DFT (PBEsol) run on HfNbAs4 (Cm) finished: avg. NN distance at the Nb site (11 neighbors) = 2.851 angstrom